Computed values

Task: estimate the r2SCAN meta-GGA result for N_O in low-density a-InGaZnO4 (4.75 g/cm³) (O site, original bond lengths 1.82 Å (Ga), 2.15 Å (In), 2.16 Å (In)) (remark: a learned potential made the glass; not checked against measurements, and a related check on crystals missed; one site in one model).
Answer: reaction energy E_r for occupying the vacant O site from ½N2 (charge state going from 0 to -1, electron chemical potential at the CBM, negative if downhill) 0.21 eV and reaction energy E_r for occupying the vacant O site from ½N2 (charge state going from +2 to -1, electron chemical potential at the CBM, negative if downhill) 0.00 eV